Task: estimate the r2SCAN meta-GGA result for the Y-In compound YIn (Cmcm).
Answer: elastic constant (C44) 31.3 GPa, elastic constant (C55) 62.9 GPa and elastic constant (C66) 27.6 GPa

Task: estimate the r2SCAN+U result for Sr3Mo2O7 (Immm).
Answer: elastic constant (C11) 369 GPa, elastic constant (C12) 63.8 GPa, elastic constant (C13) 87.7 GPa, elastic constant (C22) 276 GPa, elastic constant (C23) 96.1 GPa and elastic constant (C33) 262 GPa